monoclinic LaNiC2 (lanthanum nickel dicarbide) (space group Cc, no. 9) by GGA-PBEsol -> electrical resistivity of a square nanowire 8 nm wide at 300 K 110.4 micro-ohm cm
hexagonal Li2CaSi3 (space group P6/mmm, no. 191) by GGA-PBEsol -> E_f -0.29 eV per atom